With WC, we obtain for Ti2V2C3N [R-3m] (remark: doubtful: it includes the strain energy of another functional's geometry) a formation energy of -1.09 eV atom⁻¹.

With GAM, we obtain for Hg3STe2 [P3m1] a formation energy of 0.02 eV atom⁻¹.

With SevenNet-0 (machine-learned potential), we obtain for Li3SbSSe3 [R3m] a formation energy of -0.74 eV atom⁻¹.

Calculations on La4Zn3 [R-3] with r2SCAN+SOC yield a formation energy of -0.24 eV atom⁻¹.

Calculations on Ge2TiSnO6 [Fm-3m] with PBEsol yield a formation energy of -1.55 eV atom⁻¹.

Calculations on InBiSi2O7 [C2] with PBEsol yield a formation energy of -2.19 eV atom⁻¹.

With PBEsol, we obtain for YTeF [P63/mmc] a formation energy of -2.55 eV atom⁻¹.

With MS0, we obtain for Cu2CdSnSTe3 [Cm] (remark: doubtful: it includes the strain energy of another functional's geometry) a formation energy of -0.24 eV atom⁻¹.

Calculations on In5Te6 [C2/m] with r2SCAN+rVV10+SOC yield a formation energy of -0.40 eV atom⁻¹.

Calculations on BiNbO4 [Cmcm] with LDA (remark: doubtful: it includes the strain energy of another functional's geometry) yield a formation energy of -2.28 eV atom⁻¹.

With BEEF-vdW, we obtain for CoSn2 [I4/mcm] (remark: doubtful: it includes the strain energy of another functional's geometry) a formation energy of 0.00 eV atom⁻¹.

With optB86b-vdW, we obtain for ordered Si0.5Ge0.5O2 [I-4] a formation energy of -2.32 eV atom⁻¹.

With LAK, we obtain for V3PtB4 [Pmmm] (remark: doubtful: it includes the strain energy of another functional's geometry) a formation energy of -0.71 eV atom⁻¹.

With HSE06, we obtain for Cr2MoS2Se4 [P3m1] (remark: doubtful: it includes the strain energy of another functional's geometry) a formation energy of -0.40 eV atom⁻¹.

Calculations on Ti6PtIn [Pm-3] with MACE-MPA-0 (machine-learned potential) yield a formation energy of -0.38 eV atom⁻¹.

With LDA, we obtain for Ag3Ge [P63/mmc] (remark: doubtful: it includes the strain energy of another functional's geometry) a formation energy of 0.10 eV atom⁻¹.